DFT results

Calculations on CHf4O (Imma) with AM05 (remark: doubtful: it includes the strain energy of another functional's geometry) yield an energy relative to the Cmmm structure of 61.57 meV/atom. Calculations on Ni5Ti (C2/m) with TM (remark: doubtful: it includes the strain energy of another functional's geometry) yield an energy relative to the Cmmm structure of 13.40 meV/atom. Calculations on LaO4SrV (Fmm2) with HISS (remark: doubtful: it includes the strain energy of another functional's geometry) yield an energy relative to the Cmmm structure of -0.62 meV/atom. Calculations on AuZn5 (F-43m) with LDA (remark: doubtful: it includes the strain energy of another functional's geometry) yield an energy relative to the Cmmm structure of 67.91 meV/atom. Calculations on tantalum(V) oxide (Cmmm) (started as P2/m) with PBEsol yield an energy relative to the Cmmm structure of 0.00 meV/atom. With LDA, we obtain for LaPd4Zn (F-43m) (remark: doubtful: it includes the strain energy of another functional's geometry) an energy relative to the Cmmm structure of 122.6 meV/atom. With RPA@r²SCAN, we obtain for TlZr5 (P-62m) an energy relative to the Cmmm structure of 44.72 meV/atom. Calculations on Au2BiSr2 (P4/mbm) with mBEEF (remark: doubtful: it includes the strain energy of another functional's geometry) yield an energy relative to the Cmmm structure of 60.23 meV/atom. With HSE06, we obtain for hexagonal uranium(V,VI) oxide (started as P-62m) (remark: doubtful: it includes the strain energy of another functional's geometry) an energy relative to the Cmmm structure of 42.54 meV/atom.